DFT results

Formula & Space group & System & Method & Calculated electronic band gap [eV] \\
\hline
Bi$_{2}$Si$_{3}$O$_{9}$ & P6$_{3}$/m, #176 & -1.2% [1$\bar{1}$00] uniaxial strain & DFT (r2SCAN) & 4.19 \\